| crystal | method | remark | enthalpy of the singlet transition state for step 1 of 2 relative to the separated reactants at 298 K [kJ/mol] |
|---|---|---|---|
| addition reaction MoO2Cl2 + NH3 → Mo(NH2O)(OH)Cl2 in the gas phase | CCSD(T)//ωB97X-D3(BJ) | not checked against measurements; spin-contaminated; part of the path wasn't followed, so the barrier may be higher; its basis overbinds saddles with such heavy atoms, so the barrier is probably too low | 261.1 |